First-principles data

- WCrO6 (space group Cmm2): LAK (remark: doubtful) hole mass (harmonic mean over directions) 1.845 m_e